Simulation summary

α-quartz GeO2 (P3121), Mg on Ge's site, charge +2, spin 2, about C1 symmetry, nucleus: Ge with 4 O at 1.74 to 1.80 Å, 1.8 Å from the atom with the most spin by DD-PBE0 on HSE06 geometries (remark: a lower, rearranged state exists; the ground state is unsure) -> ⁷³Ge NQCC (eQV_zz/h) -15.1 MHz, site spin magnetisation (Voronoi-cell integration) -0.007 electrons